InAl$_2$As$_3$ [Imm2] | DFT (PBEsol) | effective mass of electrons 0.07 m0
NbWSSe$_3$ [P3m1], under biaxial strain of +1.6% in the (0001) plane, other dimensions fixed | HSE06+D3(BJ) | mean density of states in a window of roughly ±0.2 eV centred on E$_F$ 0.391 states/eV per atom | ΔE vs. the undeformed cell 7.263 meV per atom | mean in-plane stress (negative in compression) 3.903 GPa
MgYAuGa [F-43m] | r2SCAN meta-GGA (remark: without LO-TO splitting) | highest optical phonon frequency at Γ 211 cm^-1
Sr$_3$InO [Pm-3m], (001) biaxial strain, ε = -1% | r2SCAN meta-GGA | frequency of the lowest Γ-point optical mode (negative values denote imaginary frequencies) 85.25 cm^-1 | e-ph resistivity at 300 K (I ∥ ab) 63.41 μΩ cm | ρ$_{ph}$(300 K) along c 71.33 μΩ cm | electron-phonon coupling strength λ 0.439 | electron mean free path λ (300 K) 4.377 nm
Li$_2$Pd$_3$O$_4$ [Immm] | HSE06 hybrid DFT | volume 11 Å³/atom
CaPd$_2$PSi [I4mm] | DFT (PBEsol) | bulk elastic modulus 124 GPa
rocksalt TiN, (111) biaxial strain, ε = +1% | GFN1-xTB (tight binding) | ΔE vs. the undeformed cell 2.567 meV per atom | mean in-plane stress (negative in compression) 3.776 GPa
LaPdZnSi$_2$ [I-4m2] | WC | E$_f$ -0.8 eV per atom